Calculations on interstitial P in the Ir(100) subsurface (areal phosphorus concentration 1.7 nm⁻², lowest-energy configuration with the atom in the first 2.15 Å below the surface) with rev-vdW-DF2 (remark: this method missed its lab check on pure metals; the real surface reconstructs, unlike this one; a host atom moved far off its site; reference state: not fully relaxed) yield an energy relative to adsorbed P of 3.15 eV.